With r²SCAN ΔSCF on r²SCAN+rVV10 geometries, we obtain for a surface Ir atom (bonded to 9 Ir, and to Al of the adsorbate; level with the adsorbate-free surface's top heavy atom) beside intact adsorbed AlMeCl2 on bare Ir(111) (coverage 0.98 per nm²) (remark: its lab check passed, but had no case like this) a core-level Ir 4f7/2 binding energy (from the Fermi level, calibrated to one measured line) of 60.30 eV, a core-level Ir 4f7/2 binding-energy shift (relative to the substrate's own line) of -0.51 eV, an initial-state part of the Ir 4f7/2 shift (relative to the substrate's own line) of -0.62 eV and a final-state (screening) part of the Ir 4f7/2 shift (relative to the substrate's own line) of 0.11 eV.